When a Hf atom (in C9H24HfN3; bonded to 3 N, and to O of the surface) of the adsorbed product of the step O-H* + Hf(NEtMe)4 → O-Hf(NEtMe)3* + HNEtMe on hydroxyl-covered α-Al2O3(0001) bearing 5.1 bridging and 5.1 terminal OH per nm² (surface concentration Γ = 0.73 nm⁻²) is calculated with PBEsol ΔSCF on r2SCAN+rVV10 geometries (remark: not checked against measurements; the product may have lower forms; less sure for a transition metal in a compound), the hafnium 4f7/2 photoemission binding-energy shift ΔEb, referenced to Hf bound to 4 N in tetrakis(ethylmethylamino)hafnium gas is -0.26 eV.
When the etch step (*O)3SiF + HF(g) + NH3(g) → (*O)2SiF2 + *OH + NH3(g) (HF breaking the Si-O back bond, with NH3 as the proton's relay) on amorphous SiO2 surface with 1.4 free OH/nm² (fourfold-coordinated Si, initially 1.58 Å from F and 1.63/1.63/1.65 Å from its O neighbors, 1.65 Å bond dissociates, 1.45 nm² simulation cell) is calculated with HSE06-D3(BJ)//r2SCAN+rVV10 with a ωB97M-V cluster correction (remark: not checked against measurements; one patch of a glass that a learned potential made; one site of one small amorphous model; the surface is metastable, as it has a lower form), the total adsorption energy of the two co-adsorbed reactants (negative for exothermic adsorption) is -1.10 eV, the ΔE_rxn with reactants and products at infinite separation is -1.99 eV, the reaction energy before product desorption (relative to isolated reactants) is -2.54 eV and the energy required to desorb the volatile reaction product is 0.55 eV.
We ran PBEsol ΔSCF on r2SCAN+rVV10 geometries on a C atom (in a molecule with no bond to the surface; bonded to 2 H and 2 C; one of 2 alike) of intact adsorbed trimethyl(pyrrolidino)silane on Ru(0001), with a full layer of H in fcc hollows (coverage 0.99 per nm²) (remark: not checked against measurements) and found that its core-level C 1s binding-energy shift (relative to C bonded to 2 H and 2 C in gaseous SiMe3(NC4H8), after adding the adsorbate-free surface's work function) is -1.09 eV.
When copper (Cu) (Fm-3m) (sheared along [1-10] on (111), cell otherwise free to relax) is calculated with r²SCAN (remark: this method missed its lab check), the theoretical shear strength at the first true-stress peak is 2.82 GPa and the theoretical strength as a fraction of the shear modulus (τth/μ) is 0.075.
When an O atom (bonded to 1 In and 3 Zn; 2.64 Å from the defect) at an O vacancy (charge 0; the missing O was bonded to 2 In and 2 Zn; nearest metals In at 1.4 Å, Zn at 1.7 Å, In at 2.6 Å, Zn at 2.7 Å and Zn at 3.0 Å) in amorphous In-Zn mixed oxide with a molar In-to-Zn ratio of 1:1 is calculated with r²SCAN (remark: not checked against measurements; a learned potential made the glass; it may ionize in a larger cell; with the core hole its sign may differ), the initial-state O 1s binding energy relative to the average for oxygen in the defect-free film is 0.29 eV and the initial-state chemical shift of the O 1s XPS binding energy from the same atom's defect-free value is 0.16 eV.
When the formation of OOH* and H* from H2O2* on the Rh(111) slab with Cp preadsorbed at a surface density of 1.9 nm⁻² (supercell area of 1.57 nm²) is calculated with optB88-vdW//rev-vdW-DF2 (remark: the same calculation in rev-vdW-DF2 missed its lab check on clean surfaces' barriers; a reactant or product has no intact minimum; the clean surface's value is doubtful; the clean surface's cell may differ in width; further bonds break past the saddle), the transition-state energy relative to that on the clean surface, both referenced to the gas phase is -0.02 eV.
We ran r²SCAN on an oxygen vacancy near the a-SiO2/β-Ga2O3(-201) interface (site 0.9 Å inside β-Ga2O3, measured from interface 2, coordinated by 3 Ga) (remark: one site in one model; a metastable level in HSE06; the same calculation in HSE06 missed its lab check) and found that its charge transition level (CTL) +1/0 with the β-Ga2O3 VBM set to zero is 1.06 eV.
We ran r2SCAN+rVV10 on a single Co adatom on Mo(110) with Ge in a quarter of its top layer (remark: the added element's arrangement is assumed) and found that its shortest distance to an Mo atom at the transition state of the lowest-barrier hop is 2.31 Å, its adatom height at the transition state of the easiest hop, relative to the clean surface's outermost atom is 1.63 Å, its Bader charge at the saddle point of the lowest-barrier hop is -0.07 e and its adatom local spin magnetic moment, magnitude, by Hirshfeld analysis at the saddle of the minimum-barrier hop is 2.00 Bohr magnetons.